{"formula": "KMgBO3", "sg": "P213, cubic", "xc": "G₀W₀@r²SCAN, with spin-orbit coupling where it matters, at 300 K", "p-type DOS effective mass m_d* at the G₀W₀ level [m₀]": 18.14}
{"formula": "Ga5GeAs3Te", "sg": "P1", "case": "(111) surface", "xc": "r²SCAN+rVV10", "specific surface energy [J/m^2]": 0.9}
{"formula": "(10-10)-oriented BaSn3O4 surface", "sg": "P-62c, hexagonal", "xc": "r2SCAN", "specific surface energy [J/m^2]": 0.4}
{"formula": "Rb2Zn3O4", "sg": "C2/c, monoclinic", "xc": "HSE06", "lattice thermal conductivity along the most conductive direction at 300 K from the Boltzmann transport equation with HSE06 [W/m-K]": 3.03}
{"formula": "Ag2BiCuSe4", "sg": "I-4, tetragonal", "xc": "PBEsol", "theoretical band gap [eV]": 0.0}
{"formula": "YFe5B2", "sg": "P4/mmm, tetragonal", "xc": "r2SCAN", "modulus of rigidity [GPa]": 69, "Young's modulus of elasticity [GPa]": 177}
{"formula": "Sc3AlO6", "sg": "R-3, rhombohedral", "xc": "r²SCAN0", "theoretical band gap [eV]": 7.5}
{"formula": "Zr3NiAs2", "sg": "Pnma, orthorhombic", "xc": "r2SCAN", "volume per atom [Å3/atom]": 18}
{"formula": "RbY3Te4", "sg": "P63/mmc, hexagonal", "xc": "r²SCAN+rVV10", "incompressibility [GPa]": 44}
{"formula": "(100)-oriented HgCd2O3 surface", "sg": "C2/m, monoclinic", "xc": "r2SCAN", "specific surface energy [J/m^2]": 0.6}
{"formula": "Cu3Te2S", "sg": "Cmcm, orthorhombic", "xc": "Boltzmann equation in r²SCAN", "remark": "without scattering by electrons; metallic, and in good metals electrons carry most of the heat; the lattice part leaves out scattering by electrons, so may be too high", "max-to-min anisotropy ratio of the phonon thermal conductivity at 300 K from r²SCAN BTE calculations": 2.02, "κ_lat along the lowest-conductivity axis (T = 300 K, BTE, r²SCAN) [W/m-K]": 1.42, "orientation-averaged phonon thermal conductivity at 300 K from r²SCAN Boltzmann transport calculations [W/m-K]": 2.39}
{"formula": "NbCoSi", "sg": "Pnma, orthorhombic", "xc": "phonons alone in PBEsol, at 300 K", "electron mean free path at 300 K [nm]": 10.2}